parallel bilayer of CdI2-type ZnBr2 on PtSe2 midway between AbC AbC and AbC BcA stacking, stacking notation starts at the bottom, capitals mark anions, common in-plane lattice imposed on the layers
functional: optB86b-vdW
remark: not checked against measurements; sensitive to the choice of valence shells
E_rel (reference: AbC AbC stacking): 14.07 meV per unit cell
vertical distance between the nearest atomic planes of adjacent layers: 3.261 angstrom

AbC BcA parallel bilayer of CdI₂-structured PbCl₂, stacking listed bottom to top, anions in uppercase
functional: optB86b-vdW
remark: not checked against measurements
E_rel (reference: AbC AbC stacking): -13.38 meV per unit cell
vertical distance between the nearest atomic planes of adjacent layers: 2.669 angstrom
rigid-layer shear (C) mode frequency: 18.9 cm-1
rigid-layer LBM frequency: 26.2 cm-1

MgCl₂ on PtS₂, parallel, AbC CaB stacking, stacking notation starts at the bottom, capitals mark anions, common in-plane lattice imposed on the layers
functional: optB86b-vdW
remark: not checked against measurements
E_rel (reference: AbC AbC stacking): 59.80 meV per unit cell
vertical distance between the nearest atomic planes of adjacent layers: 3.642 angstrom
electrostatic potential jump from the vacuum below to the vacuum above: 88.7 mV

monolayer ZrSSe on monolayer SnSe₂, S-Zr-Se from the bottom, in AbC BcA stacking, stacking notation starts at the bottom, capitals mark anions, common in-plane lattice imposed on the layers
functional: DFT-LDA
remark: not checked against measurements
E_rel (reference: AbC AbC stacking): 26.16 meV per unit cell
vertical distance between the nearest atomic planes of adjacent layers: 2.955 angstrom
electrostatic potential jump from the vacuum below to the vacuum above: -16.1 mV
rigid-layer shear (C) mode frequency: 9.7 cm-1
rigid-layer LBM frequency: 30.5 cm-1

AbC BcA stacking configuration of the parallel MgBr₂-on-HfSe₂ bilayer, stacking notation starts at the bottom, capitals mark anions, common in-plane lattice imposed on the layers
functional: optB86b-vdW
remark: not checked against measurements; sensitive to the choice of valence shells
E_rel (reference: AbC AbC stacking): 10.56 meV per unit cell
vertical distance between the nearest atomic planes of adjacent layers: 3.259 angstrom